Q: What does PBEsol give for orthorhombic Co2Sn3Pb [Fmm2] (under an applied pressure of 4 GPa)?
A: The calculated energy band gap is 0.00 eV.